Simulation summary

According to PBE0-D3(BJ)//ωB97X-D3(BJ), the gas-phase dissociative ionization e⁻ + Zn(dmp)2 → Zn(dmp)⁺ + dmp + 2 e⁻ (dmp: 3-dimethylaminopropyl) (remark: not checked against measurements) has a 0 K thermochemical limit for the reaction of 8.84 eV.
According to r2SCAN-D4//ωB97X-D3(BJ), the gas-phase ion-pair formation e⁻ + PtCpMe3 → PtMe3⁺ + Cp⁻ + e⁻ (remark: not checked against measurements) has a 0 K thermochemical limit for the reaction of 7.82 eV.
At the CCSD(T)//ωB97X-D3(BJ) level, the gas-phase dissociative ionization e⁻ + GeCl2(NMe3) → GeCl2⁺ + NMe3 + 2 e⁻ (remark: not checked against measurements) shows a 0 K thermochemical limit for the reaction of 11.38 eV.
According to r2SCAN-D4//ωB97X-D3(BJ), the gas-phase dissociative electron attachment e⁻ + Co(acac)(CO) → Co(acac)⁻ + CO (acac: acetylacetonato) (remark: not checked against measurements) has a 0 K thermochemical limit for the reaction of 1.74 eV.